Calculated properties

Cd2Sn2STe3 (space group Pmmm); GGA-PBE; calculated E_g 0.0 eV
NbBiLi2O6 (space group #146); r²SCAN+rVV10; calculated E_g 1.6 eV